DFT (r2SCAN) run on indium molybdenum oxide (In2MoO3) (P1, no. 1) finished: volume = 15.3 Å³/atom